DFT results

## amorphous SiO2 with a surface OH density of 4.1 nm⁻², band of the Si-O stretch of OH bonded to Si (mixed with the motion of the slab's own bonds; the 3rd highest in wavenumber of 3 such; 2 modes per cell) at the reacting site after the step O-SiHCl2* + H2O → O-SiHCl(OH)* + HCl (earlier: SiHCl3 binds at O-H and loses Cl as HCl), slab model with a cell area of 1.5 nm²
rev-vdW-DF2 results
remark: one small patch, and a learned potential made the glass; the product may have lower forms
average bond length for the stretching mode: 1.632 Å

## uncovered (0001) face of ruthenium, band of the Mo-Cl stretch of Cl bonded to Mo and Ru (one mode per cell) at the reacting site after the step MoOCl4 → MoOCl3* + Cl*, slab model with a cell area of 1.0 nm²
GGA-PBEsol results
remark: the product may have lower forms
average bond length for the stretching mode: 2.344 Å

## bare silicon (001) surface with a 2×1 reconstruction, band of the P-H stretch of PH2 bonded to Si (2 modes per cell) at the reacting site after the step PH3(g) → PH2* + H* (at the two atoms of one dimer (bare Si and bare Si)), slab model with a cell area of 2.4 nm²
rev-vdW-DF2 results
remark: the product may have lower forms
average bond length for the stretching mode: 1.439 Å

## NH2/NH-terminated β-Si3N4(0001) (6.0 NH2 nm⁻², 6.0 NH nm⁻²), band of the antisymmetric C-H stretch of CH3 bonded to C (2 modes per cell) at the reacting site after the step N-H* + Si(nPr)Cl3 → N-Si(nPr)Cl2* + HCl, slab model with a cell area of 1.5 nm²
r²SCAN+rVV10 results
remark: the product may have lower forms
average bond length for the stretching mode: 1.094 Å
Cartesian interatomic force constant along the bond: 29.5 eV/Å²

## hydroxylated (0001) surface of α-Al2O3 at a bridging OH coverage of 15.3 nm⁻², band of the Hf-Cl stretch of Cl bonded to Hf (one mode per cell) at the reacting site after the step O-H* + O-HfCl3* → (O)2HfCl2* + HCl (earlier: HfCl4 binds at O-H and loses Cl as HCl), slab model with a cell area of 1.4 nm²
rev-vdW-DF2 results
remark: the product may have lower forms
average bond length for the stretching mode: 2.415 Å

## (-111) facet of monoclinic HfO2 hydroxylated to 2.3 terminal and 2.3 bridging OH sites per nm², band of the Hf-O stretch of O bonded to two Hf (mixed with the skeletal bend at Hf bonded to two Cl and two O; one mode per cell) at the reacting site after the step O-H* + O-HfCl3* → (O)2HfCl2* + HCl (earlier: HfCl4 binds at O-H and loses Cl as HCl), slab model with a cell area of 1.3 nm²
GGA-PBEsol results
remark: the product may have lower forms
average bond length for the stretching mode: 2.025 Å

## otherwise H-covered Ge(110), band of the Ge-H stretch of GeH bonded to three Ge (2 modes per cell) at the reacting site after the step SiH2Cl2(g) → SiHCl2* + H* (at two bonded surface atoms (bare Ge and bare Ge)), 1.4 nm² cell
r²SCAN+rVV10 results
remark: the product may have lower forms
average bond length for the stretching mode: 1.541 Å
Cartesian interatomic force constant along the bond: 15.0 eV/Å²

## hydroxylated (10-10) facet of hexagonal wurtzite ZnO holding 3.0 H2O molecules per nm² alongside 3.0 terminal and 3.0 bridging OH groups per nm², band of the Zn-O stretch of OH bonded to Zn (mixed with the torsion of OH bonded to Zn; 4 modes per cell), slab model with a cell area of 1.3 nm²
GGA-PBEsol results
average bond length for the stretching mode: 1.946 Å